Simulation summary

r²SCAN gives La6IrO12 (space group R-3, no. 148) a maximum sphere-projected spin moment of 1.22 μB.
r²SCAN+U shifted to the HSE06 gap gives AgV2(PO4)(P2O7) (space group C2/c, no. 15) a photon energy at which the direct absorption coefficient reaches 1 μm⁻¹ of 3.06 eV, a calculated absorption edge offset above Eg of 0.17 eV, a photon energy at which the direct absorption coefficient reaches 10 μm⁻¹ of 5.19 eV, a direct absorption coefficient at 589 nm of 0.00 per μm and an ideal solar cell efficiency for a 0.5 μm thick absorber with direct absorption only of 3.9 %.
r²SCAN with spin–orbit coupling predicts that C15H13ClN2S (space group P-1) has a SOC-corrected r2SCAN band gap of 2.95 eV.
r²SCAN+U gives K3FeF6 (space group Fm-3m, no. 225) a V/N of 17 Å^3/atom.